Compound & Symmetry & Case & Functional & Remark & Result \\
\hline
Pb(C$_{2}$H$_{4}$NO$_{2}$)(H$_{2}$O)$_{3}$⁺ (aq) & - & roughly square pyramidal, singlet, ligand bound by 1 amine N and 1 carboxyl O; ligand, in any protonation state: glycinate & ωB97M-V/SMD//B3LYP-D4 with 12 explicit outer waters & - & summed IAO partial charge of the outer waters 0.22 e \\
cristobalite-like GeSe$_{2}$ & I-42d & B incorporated on the Ge sublattice & r2SCAN+rVV10 with HSE06 band edges & this method missed its lab check & maximum stable charge state, q$_{max}$ 1 e; lower end of the stable charge-state range -1 e \\
bare monoclinic ZrO2(-111) & - & O atom (bonded to H and C, and to Zr of the surface; donating an H bond to O) of intact adsorbed hexafluoroacetylacetone (enol), coverage 0.75 per nm² & PBEsol ΔSCF on r2SCAN+rVV10 geometries & not checked against measurements; at best metastable, as a reacted form is lower & core-level O 1s binding-energy shift (relative to O bonded to H and C in gaseous Hhfac) -2.04 eV \\
amorphous SiO$_{2}$ with a methylated surface, used as a model of SiOCH, having 2.8 Si-CH$_{3}$ and 1.4 OH per square nanometer & - & reaction CF3C2H4SH → C3H4F3S* + H* (by S-H scission, opening one of the surface's Si-O bonds), surface cell area 1.45 nm² & HSE06-D3(BJ)//r2SCAN+rVV10 & not checked against measurements; one patch of a glass that a learned potential made; the slab may have a lower form & reaction energy to the adsorbed products, relative to the separated reactants 0.19 eV \\
w-AlN:Sc with Sc at 41.7% of cation sites, filling adjacent (0001) cation layers successively & - & Al$_{28}$Sc$_{20}$N$_{48}$ supercell, cell relaxed to zero stress, no domain walls & GGA-PBEsol & - & second-order elastic constant C11 281 GPa; second-order elastic constant C12 125 GPa; second-order elastic constant C13 130 GPa; second-order elastic constant C33 216 GPa; second-order elastic constant C44 71 GPa \\
V_O with added H near the a-Al$_{2}$O$_{3}$/a-In$_{3}$GaZn$_{2}$O$_{8}$ interface & - & 5.2 angstroms inside the Al$_{2}$O$_{3}$ (amorphous) from interface 1 & HSE & one site in one model & spin-only total magnetic moment of the supercell, charge state +1 0.00 μB; d$_{min}$ of the H atom (bond to Al, q = +1) 1.699 Å; intrinsic atomic orbital (IAO) partial charge of H in charge state +1 -0.25 e \\
V_O with added F near the a-SiO$_{2}$/a-InGaZnO$_{4}$ interface & - & 3.1 angstroms inside the InGaZnO$_{4}$ (amorphous) from interface 2 & HISS & one site in one model; not checked against measurements & detachment energy of fluorine as a free atom, with the charge state staying at +1 5.74 eV; binding energy E$_{b}$ referenced to an isolated F atom, positive for a bound state, for the Fermi level at the conduction band minimum of amorphous InGaZnO$_{4}$ 5.01 eV \\
amorphous InGaZnO$_{4}$ cooled from the melt at 270 K/ps & - & Ga atom (bonded to 4 O; to 5 O without the defect; 2.07 Å from the defect) at an O vacancy (charge +2; the missing O was bonded to 2 Ga and 1 Zn; nearest metals Ga at 2.1 Å, Ga at 2.7 Å, Zn at 2.7 Å, Ga at 3.4 Å and Zn at 3.9 Å) & r²SCAN & not checked against measurements; a learned potential made the glass; without the cell's charged background, about 0.2 eV higher per unit of positive charge; with the core hole its sign may differ & initial-state Ga 1s core-level binding energy shift relative to the Ga average in the defect-free film 0.09 eV; initial-state chemical shift of the Ga 1s XPS binding energy from the same atom's defect-free value 0.37 eV \\
one Ir atom on free-standing monolayer GaS with one S vacancy in the upper face & - & - & rev-vdW-DF2 on r2SCAN+rVV10 geometries & the same calculation in r2SCAN+rVV10 missed its lab check; the highest hop lies on one face, not in the crossing & energy at the penetration transition state, referenced to the free atom -2.15 eV; energy difference between the penetration transition state and an adatom on the pristine sheet, positive if the transition state is higher 1.50 eV \\
gas-phase DEA reaction MoO$_{2}$Cl$_{2}$(AsH$_{3}$) + e⁻ → MoOCl$_{2}$(AsH$_{3}$) + O⁻ & - & - & ωB97M-V//ωB97X-D3(BJ) & not checked against measurements; far from the other functionals; a ground state's spin is unsure & thermochemical onset at 0 K 3.75 eV \\
CH$_{2}$NH(ads) → CHNH(ads) + H(ads) on tetragonal MoSi$_{2}$(110) (Mo/Si termination) & - & - & rev-vdW-DF2 & not checked against measurements & Δ$_{r}$E for separately adsorbed species -0.06 eV \\
AlTa$_{3}$C$_{2}$ MAX phase & - & single-crystalline, (10-10) top surface, in-plane current with I ⟂ [-12-10], specularity parameter p = 0 at all surfaces & r2SCAN + a Boltzmann size-effect model & not checked against measurements; its bulk resistivity comes from a calculation that missed its lab check & film resistivity ρ at t = 5 nm, T = 295 K 115 uOhm cm; film resistivity ρ at t = 10 nm, T = 295 K 78.7 uOhm cm; film resistivity ρ at t = 20 nm, T = 295 K 57.8 uOhm cm \\
4H-SiC & - & pair made of the C self-interstitial and H at an interstitial site, 4H polytype, charge +1, on the C site with 4 Si at 1.88 to 1.90 Å, atom: Si with 4 C at 1.83 to 1.87 Å, 1.9 Å from the defect & r²SCAN & - & net Bader charge on Si in the ground state 2.74 e; Bader charge difference Δq of Si (defective minus pristine crystal) 0.00 e \\
[In(C$_{6}$H$_{4}$O$_{2}$)$_{2}$(H$_{2}$O)$_{2}$]⁻(aq) & - & octahedral, singlet, ligand bound by 4 phenolic O; ligand, in any protonation state: catecholate & ωB97M-V/SMD//B3LYP-D4 with 12 explicit outer waters & - & summed IAO partial charge of the outer waters -0.23 e \\
transition state of the gas-phase reaction Ru(C2H5)Cp(CO) + Si(OH)3(Si(OH)3) → Ru(Si(OH)3)2(C2H5)Cp(CO) & - & singlet path; second reactant: a molecular model of an oxygen vacancy, which is an Si-Si bond; surface modeled: silica & ωB97X-D3(BJ) & - & scissile Si–Si bond length 2.37 Å; MBO of the breaking Si–Si bond 0.78; Ru-Si distance (shorter forming bond) 2.88 Å; Ru-Si Mayer bond order (shorter forming bond) 0.28; Ru-Si distance (longer forming bond) 2.97 Å; Ru-Si Mayer bond order (longer forming bond) 0.18 \\
H-Si(100)(2×1) with one Si-H bond on each dimer atom & - & one impact of a neutral 50 eV Ar atom, incident along the normal, on a line that passes 1.92 Å from Si 1.2 Å below the top and 0.14 Å from Si 2.5 Å below the top, slab at 0 K & r2SCAN molecular dynamics & the slab is thin for this impact; one trajectory, not a mean & kinetic energy of the retained atoms at the end of the 538 fs run 2.74 eV; potential energy change at the end of the simulation (538 fs) 13.05 eV; energy extracted by the damping forces emulating the rest of the solid over the whole 538 fs run 10.46 eV \\